Simulation summary

bare MgO(100), N atom (in FN; bonded to F, and to O of the surface) of reacted NF3 (split into FN (on Mg and O) and 2 × F (on Mg)), coverage 0.71 per nm²
functional: r2SCAN+rVV10
remark: other products may be lower
d_N-F: 1.57 angstrom
N(adsorbate)-O(surface) bond distance: 1.22 angstrom
height h above the top non-H atom of the adsorbate-free slab: 1.8 angstrom